## diamond (carbon), Al_C, net charge -1 e
HSE results
d_Al–C (4 nearest C): 1.76 Å
Al–C bond-stretching force constant (4 nearest C neighbours): 28.9 eV/Å²